When an ordered monolayer of the alcohol C10H5F17O (R-OH → RO* + ½ H2, R = 1H,1H,2H,2H-perfluorodecyl) on clean Au(111) (2.29 molecules/nm², 1 per cell) is calculated with r²SCAN+rVV10 on rev-vdW-DF2 geometries (remark: not checked against measurements; without the herringbone reconstruction), the SAM formation energy per molecule vs the unfunctionalized surface and gas-phase precursor (negative if exothermic) is -0.06 eV and the bare-substrate work function is 5.29 eV.

When an ordered monolayer of the sulfonic acid C12H26O3S (R-SO3H → RSO3* + H*, R = dodecyl, H* on a surface anion) on clean rutile TiO2(110) (5.23 molecules/nm², 2 per cell) is calculated with rev-vdW-DF2 (remark: not checked against measurements; sensitive to the slab's thickness; not every molecule is bonded to the surface; protons moved, so the layer isn't quite the equation's product), the SAM formation energy per molecule vs the unfunctionalized surface and gas-phase precursor (negative if exothermic) is -2.39 eV and the ΔE_rxn per unit area (vs uncoated surface + gas, negative if exothermic) is -12.5 eV/nm².

We ran BEEF-vdW on rev-vdW-DF2 geometries on an ordered monolayer of the thiol C12H23F3S (R-SH → RS* + ½ H2, R = 12,12,12-trifluorododecyl) on unfunctionalized NiAl(110) (4.33 molecules/nm², 1 per cell) (remark: not checked against measurements) and found that its SAM formation energy per molecule vs the unfunctionalized surface and gas-phase precursor (negative if exothermic) is -1.65 eV and its bare-substrate work function is 4.93 eV.

We ran rev-vdW-DF2 on an ordered monolayer of the thiol C11H25NS (R-SH → RS* + H*, R = 11-aminoundecyl, H* on a surface anion) on bare GaN(10-10) (4.06 molecules per nm², 2 per cell) (remark: not checked against measurements) and found that its SAM formation energy per molecule vs the unfunctionalized surface and gas-phase precursor (negative if exothermic) is -3.68 eV and its ΔE_rxn per unit area (vs uncoated surface + gas, negative if exothermic) is -14.9 eV/nm².

We ran optB88-vdW on rev-vdW-DF2 geometries on an ordered monolayer of the thiol C7H8S (R-SH → RS* + H*, R = benzyl, H* on a surface anion) on bare wurtzite ZnO(10-10) (3.98 molecules/nm², 2 per cell) (remark: not checked against measurements) and found that its SAM formation energy per molecule vs the unfunctionalized surface and gas-phase precursor (negative if exothermic) is -2.44 eV.

When an ordered monolayer of the thiol C4H10S (R-SH → RS* + ½ H2, R = butyl) on unfunctionalized RuAl(110) (3.99 molecules/nm², 1 per cell) is calculated with optB88-vdW on rev-vdW-DF2 geometries (remark: not checked against measurements; r2SCAN+rVV10's magnetism here may be an artefact), the SAM formation energy per molecule vs the unfunctionalized surface and gas-phase precursor (negative if exothermic) is -2.48 eV.

When an ordered monolayer of the amine C6H7N (R-NH2 → RNH2*, R = phenyl) on clean Rh(111) (3.22 molecules/nm², 1 per cell) is calculated with optB88-vdW on rev-vdW-DF2 geometries (remark: not checked against measurements), the SAM formation energy per molecule vs the unfunctionalized surface and gas-phase precursor (negative if exothermic) is -1.44 eV.

We ran optB88-vdW on rev-vdW-DF2 geometries on an ordered monolayer of the alkene C8H3F5 (Ge-H* + R-CH=CH2 → Ge-CH2CH2R*, R = pentafluorophenyl) on H-terminated Ge(100)-(2×1) (one H per dimer atom) (3.13 molecules/nm², 2 per cell) (remark: not checked against measurements) and found that its SAM formation energy per molecule vs the unfunctionalized surface and gas-phase precursor (negative if exothermic) is -1.78 eV.

When an ordered monolayer of the aminosilane C14H16F17NSi (O-H* + R-SiMe2(NMe2) → O-SiMe2R* + HNMe2, R = 1H,1H,2H,2H-perfluorodecyl) on hydroxylated monoclinic ZrO2(-111), with 4.5 bridging OH per nm² (2.25 molecules per nm², 1 per cell) is calculated with rev-vdW-DF2 (remark: not checked against measurements), the SAM formation energy per molecule vs the unfunctionalized surface and gas-phase precursor (negative if exothermic) is -1.46 eV and the ΔE_rxn per unit area (vs uncoated surface + gas, negative if exothermic) is -3.3 eV/nm².

When an ordered monolayer of the alcohol C8H18O (R-OH → RO* + H*, R = octyl, H* on a surface anion) on clean rutile GeO2(110) (3.74 molecules/nm², 2 per cell) is calculated with optB88-vdW on rev-vdW-DF2 geometries (remark: not checked against measurements; sensitive to the slab's thickness; protons moved, so the layer isn't quite the equation's product), the SAM formation energy per molecule vs the unfunctionalized surface and gas-phase precursor (negative if exothermic) is -2.35 eV.

We ran rev-vdW-DF2 on an ordered monolayer of the carboxylic acid C12H22O2 (R-COOH → RCOO* + ½ H2, R = undec-10-enyl) on clean Al(111) (4.15 molecules/nm², 2 per cell) (remark: not checked against measurements; a thicker slab binds a little more weakly) and found that its SAM formation energy per molecule vs the unfunctionalized surface and gas-phase precursor (negative if exothermic) is -2.61 eV and its ΔE_rxn per unit area (vs uncoated surface + gas, negative if exothermic) is -10.8 eV/nm².

When an ordered monolayer of the sulfonic acid C10H5F17O3S (R-SO3H → RSO3* + ½ H2, R = 1H,1H,2H,2H-perfluorodecyl) on clean Co(0001) (2.72 molecules/nm², 1 per cell) is calculated with optB88-vdW on rev-vdW-DF2 geometries (remark: not checked against measurements), the SAM formation energy per molecule vs the unfunctionalized surface and gas-phase precursor (negative if exothermic) is -2.55 eV.